According to r²SCAN, amorphous Ta38Ti37Ni25 (remark: a learned potential made the glass; this method failed its lab check) has a κ_tot at 100 K of 1.89 W/(m·K), a κ_tot at 150 K of 2.69 W/(m·K), a κ_tot at 200 K of 3.46 W/(m·K), a κ_tot at 250 K of 4.22 W/(m·K), a κ_tot at 400 K of 6.54 W/(m·K) and a κ_tot at 500 K of 8.12 W/(m·K).
According to r²SCAN, Cu58P14Si28 glass (remark: a learned potential made the glass; this method failed its lab check) has a κ_tot at 100 K of 1.49 W/(m·K), a κ_tot at 150 K of 2.14 W/(m·K), a κ_tot at 200 K of 2.75 W/(m·K), a κ_tot at 250 K of 3.33 W/(m·K), a κ_tot at 400 K of 5.00 W/(m·K) and a κ_tot at 500 K of 6.10 W/(m·K).
According to r²SCAN, B5N35Ta10Zr50 glass (remark: a learned potential made the glass; some cells are partly ordered; this method failed its lab check) has a κ_tot at 600 K of 6.07 W/(m·K).
At the r²SCAN level, amorphous Ta51Ti49 (remark: a learned potential made the glass; some cells are partly ordered; this method failed its lab check) shows a κ_tot at 100 K of 2.02 W/(m·K), a κ_tot at 150 K of 2.88 W/(m·K), a κ_tot at 200 K of 3.72 W/(m·K), a κ_tot at 250 K of 4.56 W/(m·K), a κ_tot at 400 K of 7.08 W/(m·K) and a κ_tot at 500 K of 8.80 W/(m·K).
At the r²SCAN level, amorphous W55P24Si21 (remark: a learned potential made the glass; this method failed its lab check) shows a κ_tot at 100 K of 1.44 W/(m·K), a κ_tot at 150 K of 2.03 W/(m·K), a κ_tot at 200 K of 2.60 W/(m·K), a κ_tot at 250 K of 3.17 W/(m·K), a κ_tot at 400 K of 4.93 W/(m·K) and a κ_tot at 500 K of 6.14 W/(m·K).
According to r²SCAN, Si39Zr61 glass (remark: a learned potential made the glass; this method failed its lab check) has a κ_tot at 100 K of 1.54 W/(m·K), a κ_tot at 150 K of 2.17 W/(m·K), a κ_tot at 200 K of 2.76 W/(m·K), a κ_tot at 250 K of 3.34 W/(m·K), a κ_tot at 400 K of 5.07 W/(m·K) and a κ_tot at 500 K of 6.23 W/(m·K).
At the r²SCAN level, Ta53Zr47 glass (remark: a learned potential made the glass; some cells are partly ordered; this method failed its lab check) shows a κ_tot at 100 K of 2.16 W/(m·K), a κ_tot at 150 K of 3.07 W/(m·K), a κ_tot at 200 K of 3.96 W/(m·K), a κ_tot at 250 K of 4.85 W/(m·K), a κ_tot at 400 K of 7.53 W/(m·K) and a κ_tot at 500 K of 9.36 W/(m·K).
According to r²SCAN, Ir5W28Zr67 glass (remark: a learned potential made the glass; some cells are partly ordered; this method failed its lab check) has a κ_tot at 100 K of 2.04 W/(m·K), a κ_tot at 150 K of 2.90 W/(m·K), a κ_tot at 200 K of 3.73 W/(m·K), a κ_tot at 250 K of 4.56 W/(m·K), a κ_tot at 400 K of 7.06 W/(m·K) and a κ_tot at 500 K of 8.76 W/(m·K).
At the r²SCAN level, Mo36N47Si17 glass (remark: a learned potential made the glass; this method failed its lab check) shows a κ_tot at 100 K of 0.839 W/(m·K), a κ_tot at 150 K of 1.18 W/(m·K), a κ_tot at 200 K of 1.47 W/(m·K), a κ_tot at 250 K of 1.74 W/(m·K), a κ_tot at 400 K of 2.50 W/(m·K) and a κ_tot at 500 K of 3.02 W/(m·K).
According to r²SCAN, amorphous Ni64Zr19Ti17 (remark: a learned potential made the glass; some cells are partly ordered; this method failed its lab check) has a κ_tot at 100 K of 1.99 W/(m·K), a κ_tot at 150 K of 2.82 W/(m·K), a κ_tot at 200 K of 3.60 W/(m·K), a κ_tot at 250 K of 4.35 W/(m·K), a κ_tot at 400 K of 6.53 W/(m·K) and a κ_tot at 500 K of 7.96 W/(m·K).
According to r²SCAN, amorphous W68Y20Al12 (remark: a learned potential made the glass; the alloy has partly unmixed; this method failed its lab check) has a κ_tot at 100 K of 1.74 W/(m·K), a κ_tot at 150 K of 2.47 W/(m·K), a κ_tot at 200 K of 3.17 W/(m·K), a κ_tot at 250 K of 3.87 W/(m·K), a κ_tot at 400 K of 5.98 W/(m·K) and a κ_tot at 500 K of 7.40 W/(m·K).
According to r²SCAN, B36W51Zr13 glass (remark: a learned potential made the glass; this method failed its lab check) has a κ_tot at 600 K of 8.17 W/(m·K).
According to r²SCAN, Cu61Si39 glass (remark: a learned potential made the glass; some cells are partly ordered; this method failed its lab check) has a κ_tot at 100 K of 2.09 W/(m·K), a κ_tot at 150 K of 3.04 W/(m·K), a κ_tot at 200 K of 3.97 W/(m·K), a κ_tot at 250 K of 4.87 W/(m·K), a κ_tot at 400 K of 7.57 W/(m·K) and a κ_tot at 500 K of 9.39 W/(m·K).
At the r²SCAN level, amorphous Ni55Mo45 (remark: a learned potential made the glass; this method failed its lab check) shows a κ_tot at 600 K of 13.5 W/(m·K).
At the r²SCAN level, Mo15N23Ni62 glass (remark: a learned potential made the glass; this method failed its lab check) shows a κ_tot at 100 K of 2.08 W/(m·K), a κ_tot at 150 K of 2.98 W/(m·K), a κ_tot at 200 K of 3.81 W/(m·K), a κ_tot at 250 K of 4.62 W/(m·K), a κ_tot at 400 K of 7.03 W/(m·K) and a κ_tot at 500 K of 8.67 W/(m·K).
At the r²SCAN level, Au1.5Cu28.5Mg70 glass (remark: a learned potential made the glass; this method failed its lab check) shows a κ_tot at 100 K of 3.89 W/(m·K), a κ_tot at 150 K of 5.86 W/(m·K), a κ_tot at 200 K of 7.78 W/(m·K), a κ_tot at 250 K of 9.67 W/(m·K), a κ_tot at 400 K of 15.4 W/(m·K) and a κ_tot at 500 K of 19.7 W/(m·K).
At the r²SCAN level, B25Ni50Ta8W17 glass (remark: a learned potential made the glass; this method failed its lab check) shows a κ_tot at 100 K of 1.91 W/(m·K), a κ_tot at 150 K of 2.72 W/(m·K), a κ_tot at 200 K of 3.49 W/(m·K), a κ_tot at 250 K of 4.25 W/(m·K), a κ_tot at 400 K of 6.48 W/(m·K) and a κ_tot at 500 K of 7.95 W/(m·K).
At the r²SCAN level, Ni0.5Ta0.3B0.2 glass (remark: a learned potential made the glass; this method failed its lab check) shows a κ_tot at 100 K of 1.73 W/(m·K), a κ_tot at 150 K of 2.45 W/(m·K), a κ_tot at 200 K of 3.14 W/(m·K), a κ_tot at 250 K of 3.83 W/(m·K), a κ_tot at 400 K of 5.90 W/(m·K) and a κ_tot at 500 K of 7.31 W/(m·K).
At the r²SCAN level, Ti0.5Al0.5 glass (remark: a learned potential made the glass; some cells are partly ordered; this method failed its lab check) shows a κ_tot at 600 K of 7.94 W/(m·K).
At the r²SCAN level, N22Ni50Ti28 glass (remark: a learned potential made the glass; the alloy has partly unmixed; some cells are partly ordered; this method failed its lab check) shows a κ_tot at 100 K of 1.73 W/(m·K), a κ_tot at 150 K of 2.48 W/(m·K), a κ_tot at 200 K of 3.16 W/(m·K), a κ_tot at 250 K of 3.80 W/(m·K), a κ_tot at 400 K of 5.68 W/(m·K) and a κ_tot at 500 K of 6.92 W/(m·K).
At the r²SCAN level, N39Pd5W56 glass (remark: a learned potential made the glass; this method failed its lab check) shows a κ_tot at 100 K of 1.35 W/(m·K), a κ_tot at 150 K of 1.89 W/(m·K), a κ_tot at 200 K of 2.41 W/(m·K), a κ_tot at 250 K of 2.91 W/(m·K), a κ_tot at 400 K of 4.39 W/(m·K) and a κ_tot at 500 K of 5.42 W/(m·K).
According to r²SCAN, Mo58N33Ti9 glass (remark: a learned potential made the glass; some cells are partly ordered; this method failed its lab check) has a κ_tot at 600 K of 8.85 W/(m·K).
According to r²SCAN, Ni0.4Pd0.4P0.2 glass (remark: a learned potential made the glass; this method failed its lab check) has a κ_tot at 100 K of 2.48 W/(m·K), a κ_tot at 150 K of 3.54 W/(m·K), a κ_tot at 200 K of 4.55 W/(m·K), a κ_tot at 250 K of 5.55 W/(m·K), a κ_tot at 400 K of 8.54 W/(m·K) and a κ_tot at 500 K of 10.5 W/(m·K).
At the r²SCAN level, B16W60Zr24 glass (remark: a learned potential made the glass; this method failed its lab check) shows a κ_tot at 100 K of 1.89 W/(m·K), a κ_tot at 150 K of 2.68 W/(m·K), a κ_tot at 200 K of 3.43 W/(m·K), a κ_tot at 250 K of 4.18 W/(m·K), a κ_tot at 400 K of 6.40 W/(m·K) and a κ_tot at 500 K of 7.91 W/(m·K).